{"formula": "HfVB4", "sg": "Immm", "xc": "AM05", "remark": "doubtful: it includes the strain energy of another functional's geometry", "energy of mixing from HfB2 and VB2 in the P6/mmm structure [meV/atom]": 85.35}